HSE06 with spin-orbit coupling run on ZnInAsTe (R3m) finished: HSE06 linear spin-splitting constant α_CBM = 0.449 eV Å, HSE06 overall share of conduction-band-edge spins along a single axis = 50 %, Eg^dir − Eg (HSE06+SOC) = 0.00 eV, ΔE_valley (VBM, HSE06) = 0.000 meV, HSE06 Rashba fraction of the CBM spin texture = 100 %, proportion of Rashba-type spin texture at the VB edge calculated with HSE06 = 0.00 %